| crystal | symmetry | case | functional | remark | result |
|---|---|---|---|---|---|
| diamond-cubic Ge | Fd-3m | Bi on Ge's site next to S on Ge's site, in its lowest form at each charge | hybrid DFT (HSE06) | a charge isn't stable at this strain | transition level above the valence band top at +1% strain under uniaxial stress along [110] in the most favourable orientation (+1/-1) 0.629 eV |
| monoclinic gallia | - | Li interstitial neighboring a Fe-on-Ga substitution (Li_i–Fe_Ga), charge +1, spin 5/2, on the Ga site with 6 O at a mean 2.00 Å, about C1 symmetry, nucleus: Fe with 6 O at 1.94 to 2.15 Å, part of the defect and with the most spin | PBEsol on HSE06 geometries | transition-metal guests' couplings missed their lab check; the orbital term is left out, and may be large | isotropic ⁵⁷Fe hyperfine coupling a -16.3 MHz; axial ⁵⁷Fe hyperfine coupling b (A∥ = a + 2b) 0.18 MHz |
| oxygen vacancy in amorphous Sn–Zn–O (Sn:Zn = 1:1) | - | mean over sites, EF = E_CBM, vs. ½O2 | HSE06 (relaxed in HSE06) | a learned potential made the glass; not checked against measurements | formation energy (charge +2) 3.23 eV |
| bixbyite indium sesquioxide | Ia-3, No. 206 | Zn-on-In substitution neighboring a F-on-O substitution (Zn_In–F_O), charge +1, spin 1/2, on the In site with 6 O at a mean 2.19 Å, about C1 symmetry, nucleus: In with 6 O at 2.12 to 2.39 Å, 4.78 Å from the atom with the most spin | r²SCAN on HSE06 geometries | the isotropic part lacks core polarization | isotropic ¹¹⁵In hyperfine coupling a -135 MHz; axial ¹¹⁵In hyperfine coupling b (A∥ = a + 2b) 1.50 MHz |
| hydroxylated wurtzite ZnO(0001) with a bridging OH density of 5.6 × 10¹⁴ cm⁻² | - | surface Zn atom (bonded to 4 O; 1.1 Å below the adsorbate-free surface's top heavy atom; one of 3 alike) beside reacted AlCl3 (split into AlCl2 (on O and Zn) and Cl (on Zn)), surface concentration Γ = 0.92 nm⁻² | HSE06 ΔSCF on r²SCAN+rVV10 geometries | its lab check passed, but had no case like this; the slab has an unscreened polarization field; the slab's own field lowers the top's lines by roughly 0.2 eV against the substrate's; other products may be lower | core-level Zn 2p3/2 binding-energy shift (relative to the substrate's own line) 0.50 eV |
| amorphous Ga-Zn oxide (Ga:Zn = 2:1) | - | Zn atom (with a share of the trapped electrons; neighbours O at 1.93, 1.97 and 2.16 Å; nearest metal Ga at 2.37 Å; 4.59 Å from the defect) at an O vacancy holding one H (charge -1; as H on metal; the missing O was bonded to 2 Ga and 1 Zn; nearest metals Zn at 1.8 Å, Ga at 1.8 Å, Ga at 2.4 Å, Ga at 3.0 Å and Ga at 3.2 Å) | DFT (r2SCAN) | such values missed their lab check; a learned potential made the glass; it may ionize in a larger cell; metals trap two of the electrons | quadrupole coupling C_Q of ⁶⁷Zn 13.5 MHz; field-gradient asymmetry η 0.64 |
| unmodified GaN (10-10) surface | - | ordered monolayer of the alcohol C10H5F17O (R-OH → RO* + H*, R = 1H,1H,2H,2H-perfluorodecyl, H* on a surface anion), 3.04 molecules/nm², 1 per cell | rev-vdW-DF2 | this kind of calculation missed its lab check | monolayer thickness (from the uncoated surface's top atom to the molecules', not counting H) 12.3 Å |
| monolayer of MoS2, then modified (S replaced by 2 O: 2.9 per nm²) | - | recoil ejection of MoO from the surface, Mo at z_top − 1.53 Å (z_top = highest atom), MoO kicked as one unit along the outward normal, bonded to the surface via 1 Mo-S and 3 Mo-O, A = 1.40 nm², T = 0 K | r²SCAN molecular dynamics | not checked against measurements; may be off, as the trajectory didn't conserve energy well; the threshold for a recoil of one of its atoms alone could be quite different | threshold recoil energy (at which the Mo leaves as MoO3S) 8.96 eV |
| amorphous oxide of In and Ga in the atomic ratio 1:5 | - | Ga atom (neighbours O at 1.80, 1.80, 1.82 and 1.90 Å; nearest metal Ga at 2.82 Å; 3.75 Å from the defect) at an O vacancy (charge +2; the missing O was bonded to 4 Ga; nearest metals Ga at 2.2 Å, Ga at 2.3 Å, Ga at 3.1 Å, Ga at 3.1 Å and Ga at 3.1 Å) | r²SCAN ΔSCF | not checked against measurements; a learned potential made the glass; includes a lasting rearrangement of the glass; without the cell's charged background, about 0.2 eV higher per unit of positive charge | core-level Ga 2p binding-energy shift (relative to its element's mean in the defect-free film) -0.60 eV |
| iridium | Fm-3m, No. 225 | freestanding 3.11-nm-thick (111)-oriented thin film, 14-atomic-layer slab, ordered N adsorption on the top side at a coverage of 7.8 × 10¹⁴ atoms/cm² | PBEsol on rescaled r²SCAN geometries | not checked against measurements | adsorption energy per N atom (against ½ N2, negative if bound, without zero-point energy) 0.02 eV |
| borophosphosilicate glass with three B and two P to 14 Si (modelled as Si28B6P4O75) | - | reaction Si-O + H2S → Si-SH + H-O of one molecule with one Si-O bond, at one 1.62 Å bond picked for a low transition state, with the attacked Si bonded to 4 O, and the leaving O to 2 Si at an angle of 144° to the bond | PBE0-D3(BJ) on r²SCAN+rVV10 geometries | the same calculation in r2SCAN+rVV10 missed its lab check on reaction energies; the glass is a bond-switching model | reaction energy (from the free gas and the empty glass, negative if favourable) 0.46 eV |
| an O vacancy near the interface of SiO2 on the polar faces of 4H-SiC | - | 5.2 Å into the amorphous SiO2 from interface 1, the Si face, (0001), of 4H-SiC against SiO2, total charge 0, reaction: Si-Si + NH3 → Si-NH2 + H-Si | DFT (r2SCAN) | one path at one site in one model; an end point may not be fully relaxed; more than one step, with one saddle converged; the path dips below its start; the reactants have a lower arrangement; only H's modes are counted, with one too many at the saddle; not checked against measurements | zero-point correction to the forward barrier (with hydrogen) -0.043 eV; zero-point correction to the forward barrier (with deuterium) -0.031 eV; zero-point correction to the reverse barrier (with hydrogen) 0.045 eV; zero-point correction to the reverse barrier (with deuterium) 0.032 eV; zero-point correction to the reaction energy (with hydrogen) -0.089 eV; zero-point correction to the reaction energy (with deuterium) -0.063 eV |